When an iridium-for-ruthenium substitution (site 1 of 2) in Hf₅Ru₃ [P4/mmm] (1 out of 12) is calculated with MS-PBEl, the density of states within about 0.4 eV of the Fermi energy is 0.694 states/eV per atom.
When Cs₂SnBr₂I₂ [I4/mmm] is calculated with HSE06, the cell parameter a is 5.859 Å, the c is 19.38 Å, the crystal density is 3.986 g/cc, the mean nearest-neighbour distance is 3.276 Å and the mean nearest-neighbour (NN) distance of bromine for a coordination number of 2 is 2.929 Å.
We ran PET-MAD-S 1.6 (machine-learned potential) on Ta₂Mo₄B₃C [Amm2] and found that its incompressibility is 255 GPa.
We ran HSE06 on La₂AgCu(1 1 0) surface [P4/mmm] (film 5.2 angstroms in thickness) and found that its theoretical bandgap energy is 0.00 eV.
We ran PET-OMat-S (machine-learned potential) on KRb₃Li₄Te₄ [I4mm] and found that its V/N is 32.4 Å³ per atom.
When VWRu [P4/nmm] is calculated with r²SCAN, the cell parameter a is 3.047 Å, the c is 9.281 Å, the crystal density is 12.94 g/cc, the mean nearest-neighbour distance is 2.575 Å and the min. internuclear distance is 2.529 Å.
When an iodine-for-tellurium substitution in Sn₄Sb₃Te [Cmmm] (1 out of 4) is calculated with r²SCAN, the cell parameter a is 8.796 Å, the b is 12.45 Å, the c is 4.369 Å, the average distance from the impurity site to the 6 nearest atoms is 3.298 Å and the volumetric strain based on volume per atom is 1.299 %.
When a neutral Au vacancy (10-fold site) in Rb7Au5O2 [Immm] (28-atom cell, from the pure elements) is calculated with HSE06 (remark: doubtful: it includes the strain energy of another functional's geometry), the defect formation energy is 1.62 eV.
We ran GGA-PBEsol on a neutral vacant magnesium site (site 1 of 3) in Mg₆CrMnO₈ [P4/mmm] (pure-element reservoirs, 32-atom supercell) and found that its defect formation energy is 1.51 eV.
When Ta₃WRu₂(1 0 1) surface [P4/mmm] (film 12.0 angstroms in thickness) is calculated with PET-MAD-S 1.6 (machine-learned potential), the surface energy σ is 3.20 J/m².
We ran r²SCAN on a two-dimensional crystal of silver tetrachloroaurate and found that its valence band maximum below the vacuum level is 7.00 eV.
When ScNbSi(1 0 0) surface [P4/nmm] (film 9.6 angstroms in thickness) is calculated with r²SCAN, the surface energy σ is 2.07 J/m².